Within r²SCAN, Br substituting for Te (site 2 of 3) in PtPd3Te8 in C2/m (1 in 24) is found to have a substitution energy E<sub>sub</sub> of -0.1 eV.
An I-on-At substitution (IAt) (site 3 of 3) in At4 Ta1 in #12 (substitution level 1/24) was studied in HSE06+D3(BJ) (remark: doubtful: it includes the strain energy of another functional's geometry), where its substitution energy E<sub>sub</sub> equals -0.4 eV.
A Ta-on-Zr substitution (TaZr) in cubic ZrAl<sub>3</sub> (substitution level 1/8) was studied in PET-OMAD-S (machine-learned potential), where its substitution energy E<sub>sub</sub> equals 1.3 eV.
An In-on-Sb substitution (InSb) in Ca1 Pt5 Sb1 in #2 (substitution level 1/6) was studied in HSE, where its substitution energy E<sub>sub</sub> equals 0.4 eV.
A Br-on-S substitution (BrS) in B1 Cu1 S2 in #122 (substitution level 1/16) was studied in DFT-LDA (remark: doubtful: it includes the strain energy of another functional's geometry), where its substitution energy E<sub>sub</sub> equals 2.2 eV.
Within r2SCAN+D4, a Sb-on-Se substitution (SbSe) in Cd3 S2 Se1 in #43 (substitution level 1/4) is found to have a substitution energy E<sub>sub</sub> of 2.6 eV.
A Sc-on-Zr substitution (ScZr) in Co1 Zr2 in #140 (substitution level 1/16) was studied in GGA-PBEsol, where its substitution energy E<sub>sub</sub> equals 0.1 eV.
Within PET-MAD-S 1.6 (machine-learned potential), P substituting for Se (site 2 of 6) in HfZr3Se6Te2 in P3m1 (1 in 18) (remark: doubtful: it includes the strain energy of another functional's geometry) is found to have a substitution energy E<sub>sub</sub> of 1.5 eV.
Within rev-vdW-DF2, Zn substituting for Pt (11-fold site) in Pt2Si in P31m (1 in 18) (remark: doubtful: it includes the strain energy of another functional's geometry) is found to have a substitution energy E<sub>sub</sub> of 0.3 eV.
Within PET-MAD-S 1.6 (machine-learned potential), Bi substituting for Ir in LaIrSiN in P4/nmm (1 in 8) is found to have a substitution energy E<sub>sub</sub> of 5.1 eV.
A Sb-on-Te substitution (SbTe) (site 3 of 3) in Pt5 Se7 Te3 in #1 (substitution level 1/6) was studied in rVV10, where its substitution energy E<sub>sub</sub> equals -0.1 eV.
Within r2SCAN+rVV10, a Sb-on-Cr substitution (SbCr) in Cr1 Mo1 Nb6 in #139 (substitution level 1/4) is found to have a substitution energy E<sub>sub</sub> of -0.8 eV.
Within r²SCAN, a Hf-on-Sc substitution (HfSc) in Al4 Sc1 Ta2 in #139 (substitution level 1/4) is found to have a substitution energy E<sub>sub</sub> of 0.2 eV.
A Cd-on-Ag substitution (CdAg) (4-fold site) in Ag3 Ba2 Pd1 Sb4 in #115 (substitution level 1/12) was studied in SevenNet-l3i5 (machine-learned potential), where its substitution energy E<sub>sub</sub> equals -0.1 eV.
Within r²SCAN, a Pb-on-Fe substitution (PbFe) in Heusler FeCo<sub>2</sub>Ge in #225 (substitution level 1/8) is found to have a substitution energy E<sub>sub</sub> of 3.8 eV.
An As-on-S substitution (AsS) (next to 3 Bi) in Bi3 S3 Sb1 Te3 in #8 (substitution level 1/9) was studied in DFT-LDA (remark: doubtful), where its substitution energy E<sub>sub</sub> equals 1.1 eV.
Within r2SCAN+D3(BJ)-ATM, an I-on-Cl substitution (ICl) (site 1 of 2) in Cd1 Cl6 Na2 Sn1 in #146 (substitution level 1/24) (remark: doubtful: it includes the strain energy of another functional's geometry) is found to have a substitution energy E<sub>sub</sub> of 0.9 eV.
A Ba-on-Gd substitution (Ba<sub>Gd</sub>) in zircon-type GdVO<sub>4</sub> (substitution level 1/6) was studied in GGA-PBEsol, where its substitution energy E<sub>sub</sub> equals 5.0 eV.
A Ba-on-Y substitution (BaY) (15-fold site) in Mn5Si3-type Y<sub>5</sub>Si<sub>3</sub> (substitution level 1/20) was studied in AM05 (remark: doubtful: it includes the strain energy of another functional's geometry), where its substitution energy E<sub>sub</sub> equals 1.8 eV.
Within r2SCAN+D3(BJ), an In-on-Hf substitution (InHf) in Hf1 Se8 Sn1 Zr2 in #164 (substitution level 1/4) is found to have a substitution energy E<sub>sub</sub> of 3.9 eV.
Within DFT-LDA, a Hg-on-Al substitution (HgAl) in Al2 Ba1 Ge2 La1 in #164 (substitution level 1/8) (remark: doubtful: it includes the strain energy of another functional's geometry) is found to have a substitution energy E<sub>sub</sub> of -0.1 eV.
Within r²SCAN, a Mo-on-Ru substitution (MoRu) (next to 4 Al and 4 Ti) in Al2 Ir1 Ru3 Ti2 in #123 (substitution level 1/12) is found to have a substitution energy E<sub>sub</sub> of 2.4 eV.
Within DFT-LDA, an Au-on-Mg substitution (AuMg) in C2 Mg1 in #136 (substitution level 1/16) (remark: doubtful: it includes the strain energy of another functional's geometry) is found to have a substitution energy E<sub>sub</sub> of 3.5 eV.
A Ni-on-Cu substitution (NiCu) in Cu1 In1 Te2 in #122 (substitution level 1/10) was studied in r²SCAN, where its substitution energy E<sub>sub</sub> equals 0.6 eV.